Simulation summary

Calculations on a (10-10) film of CdO (about 13 Å thick, with Te for the outermost O) with hybrid DFT (HSE06) yield a D(E) averaged from about 0.2 eV below to about 0.2 eV above EF of 0.068 states/eV per atom.

With DFT (r2SCAN), we obtain for the (0001) surface of V₃Zn₃Al (#176) (film thickness 8.7 Å) a surface energy σ of 1.8 J/m^2.

With PET-OMAD-S (machine-learned potential), we obtain for Ag7AuAlGeSb (Cm) a S-wave velocity of the polycrystalline material of 1.446 km/s and a Debye temperature from elastic constants of 188.4 K.

Calculations on a neutral Co monovacancy (next to 8 Co, 2 Nb and 2 Ta) in TiTaNbCo₉ (#38) (supercell of 24 atoms) with DFT (PBEsol) yield a D(E) averaged from about 0.4 eV below to about 0.4 eV above EF of 1.268 states/eV per atom, a spin polarisation in the vicinity of the Fermi level of -5.67 %, a net spin magnetization integrated over the cell of 1.513 μ_B and a maximum local spin moment of 0.128 μ_B.

With PET-OMAD-S (machine-learned potential), we obtain for Y₃GeTe₂ (#164) a Voigt–Reuss–Hill shear modulus of 34.74 GPa, a modulus of elasticity (Hill average) of 88.27 GPa, a C11 of 109.1 GPa, a C12 of 31.56 GPa, a C13 of 51.48 GPa and a C33 of 89.60 GPa.

With MACE-MPA-0+D3(BJ) (machine-learned potential), we obtain for calcium zirconate (#161) a C44 of 67.52 GPa, a Poisson's ratio (Hill) of 0.301, an aggregate compressional wave velocity VP of 7.219 km/s, a S-wave velocity of the polycrystalline material of 3.852 km/s and a Debye temperature from elastic constants of 538.3 K.

Calculations on the (001) surface of HfVO₄ (#47) (film thickness 10.0 Å) with hybrid DFT (HSE06) yield an IP of 9.0 eV.

With AM05, we obtain for a neutral Br monovacancy in rock-salt silver bromide (supercell of 32 atoms) (remark: doubtful: the cell isn't fully relaxed) a theoretical maximum bandgap in the neighbourhood of the Fermi energy of 1.346 eV and a theoretical HOMO-LUMO gap of 0.000 eV. As measured, undoped AgBr (Fm-3m) has a band gap of 2.6 eV.